Computed values

## underdense amorphous InGaZnO$_4$ of density 5.53 g/cm³, Ga atom (with a share of the trapped electrons; neighbours O at 1.89, 1.91 and 1.94 Å; nearest metal Zn at 2.55 Å; 1.39 Å from the defect) at an O vacancy (charge 0; the missing O was bonded to 2 In, 1 Ga and 1 Zn; nearest metals Ga at 1.4 Å, Zn at 1.6 Å, In at 2.5 Å, In at 2.9 Å and Ga at 3.1 Å)
r²SCAN results
remark: such values missed their lab check; a learned potential made the glass; the sign means little, as η is near 1
⁷¹Ga quadrupole coupling constant (C_Q): 15.7 MHz
quadrupolar asymmetry parameter η$_Q$: 0.84